Simulation summary

1. C18H26N4O12Zn in P-1, triclinic: r2SCAN+rVV10 electron effective mass 11.00 m0
2. La5Ni2Te in I4/mcm: r²SCAN lanthanum 5d occupation number per atom 2.3, occupied La 5d band center relative to the Fermi level -1.71 eV, lanthanum 4f occupation number per atom 0.2, occupied La 4f band center relative to the Fermi level -1.40 eV, nickel 3d occupation number per atom 8.8, occupied Ni 3d band center relative to the Fermi level -2.05 eV
3. Au2Zn in Cmcm: r²SCAN lightness in the CIE L*a*b* color space 87, redness (a*) 3, b* (CIELAB color) 9, CIELAB chroma C* 9
4. tin thiohypodiphosphate in R-3, rhombohedral: r2SCAN+SOC r2SCAN+SOC band gap 1.67 eV
5. Hf-Mo-Ru compound Hf5MoRu4 in P4/mmm, tetragonal: r²SCAN real part ε_1 of the complex permittivity for 633 nm light 3.8, imaginary part of the dielectric function at 633 nm 26
6. thallium calcium manganese bromide (Tl2CaMnBr6) in R-3, rhombohedral: r2SCAN+U+rVV10 energy offset ΔE to the next same-spin valence band 0.02 eV
7. zirconium indium selenide (Zr5In3Se) in P63/mcm, hexagonal: r²SCAN unscreened plasma energy of the conduction electrons 2.10 eV, minimum unscreened ħω_p over polarizations 1.93 eV, lowest plasmon excitation energy 15.55 eV, solar absorptance of an opaque sample 48 %, visible light transmittance of a 10 nm film 27 %, width of the hyperbolic region 0.00 eV
8. CaZn2Br6·6H2O in C2/m, monoclinic: r2SCAN+rVV10 zinc 3d occupation number per atom 10, Zn 3d-band center vs. VBM (occupied states) -5.33 eV, oxygen 2p occupation number per atom 5.1, O 2p-band center vs. VBM (occupied states) -4.10 eV, hydrogen 1s occupation number per atom 0.4, H 1s-band center vs. VBM (occupied states) -7.00 eV
9. C10H16Cl5Cu3N4Se2 in C2/c, monoclinic: r2SCAN+rVV10 shifted to the HSE06 gap n(0) 2.18, high-frequency dielectric constant 4.77, Δn(λ → ∞) 0.743, birefringence at a wavelength of 589 nm 0.886, direct absorption onset at α = 1 μm⁻¹ 1.71 eV, computed excess of the optical onset over the energy gap 0.03 eV
10. strontium ruthenium rhodium boride (Sr2Ru2Rh3B4) in Fmmm, orthorhombic: r²SCAN real part ε_1 of the complex permittivity for 633 nm light -0.69, imaginary part of the dielectric function at 633 nm 14
11. lithium silver oxide (LiAg3O2) in Ibam, orthorhombic: r²SCAN average volume of lithium atoms by Bader partitioning 3.1 Å^3, average volume of silver atoms by Bader partitioning 18.3 Å^3, average volume of oxygen atoms by Bader partitioning 13.0 Å^3
12. zinc manganese telluride (ZnMnTe2) in P-4m2, tetragonal: r2SCAN+SOC magnetic anisotropy constant K -0.21 MJ/m³, anisotropy energy E_ani -0.16 meV per magnetic atom